{"formula": "hydroxylated anatase TiO2(001), with 4.7 terminal OH per nm²", "case": "surface Ti atom (bonded to 5 O, and to O of the adsorbate; 1.6 Å below the adsorbate-free surface's top heavy atom) beside intact adsorbed H2O2, coverage 0.78 per nm²", "xc": "PBEsol ΔSCF on r²SCAN+rVV10 geometries", "remark": "the real surface's full reconstruction is left out; less sure for a transition metal in a compound", "core-level Ti 2p3/2 binding-energy shift (relative to the substrate's own line) [eV]": 0.01}